Calculated properties

Compound  Case  Method  Remark  ¹⁷O C_Q [MHz]
a-InGaZnO4 (cooling rate 3 K/ps)  O atom (bonded to 1 In and 3 Zn at 1.90 to 2.17 Å), undefected host, quenched structure no. 4  r2SCAN with semicore states  such values missed their lab check; a learned potential made the glass  -1.03